First-principles data

Hf2TiNi4Ge4 (space group Immm), neutral Ni-on-Ge antisite (9-fold site), 33-atom cell, from the pure elements by DFT (r2SCAN) -> defect formation energy 1.89 eV